{"compound": "NiIr4", "space_group": "I4/m", "method": "r2SCAN", "volumetric mass density [g/cc]": 20.23, "energy relative to competing phases [meV/atom]": 16, "E_coh [eV atom⁻¹]": 6.62, "D(EF) [per eV per atom]": 1.02}
{"compound": "Cd2Ba2P2Te", "space_group": "R-3m", "method": "r²SCAN+rVV10", "net magnetic moment μ [Bohr magnetons per atom]": 0.00}